Simulation summary

At the RPBE level, a lone Re ad-atom on Pt(111) (unreacted adsorbed state) (remark: the same calculation in r2SCAN+rVV10 missed its lab check) shows a binding energy against the free atom (positive if bound) of 4.52 eV.

According to HSE06+D3(BJ)//r2SCAN+rVV10, a single Mg atom adsorbed on monolayer hexagonal BN (unreacted adsorbed state) (remark: the same calculation in r2SCAN+rVV10 missed its lab check) has a binding energy against the free atom (positive if bound) of 0.27 eV.

According to PBEsol, a single Pd adatom on clean TaC(100) (unreacted adsorbed state) (remark: the same calculation in r2SCAN+rVV10 missed its lab check) has a binding energy against the free atom (positive if bound) of 3.71 eV.

According to HSE06+D3(BJ)//r2SCAN+rVV10, a lone Mn atom adsorbed on H-covered Si(100)-2×1 (two H per dimer, one on each Si atom) (allowing chemical reaction with the surface) (remark: the same calculation in r2SCAN+rVV10 missed its lab check; an atom lies within the surface; another search's cluster is lower in this method; it reacts with the surface, and a lower structure may well be missing) has a binding energy against the free atom (positive if bound) of 0.79 eV.

According to r2SCAN+rVV10, a single W adatom on bare Si0.5Ge0.5(100), with buckled dimers (p(2×2)) (including any reaction with the surface) (remark: this method missed its lab check; may include a change of the surface itself; it reacts with the surface, and a lower structure may well be missing) has a binding energy against the free atom (positive if bound) of 5.61 eV.

At the HSE06+D3(BJ)//r2SCAN+rVV10 level, a single Bi adatom on hydroxylated monoclinic HfO2(-111), with 2.3 terminal OH and 2.3 bridging OH per nm² (unreacted with the surface) (remark: the same calculation in r2SCAN+rVV10 missed its lab check) shows a binding energy against the free atom (positive if bound) of 0.90 eV.

According to PBEsol, a lone Sb ad-atom on Rh(111) (unreacted adsorbed state) (remark: the same calculation in r2SCAN+rVV10 missed its lab check) has a binding energy against the free atom (positive if bound) of 5.00 eV.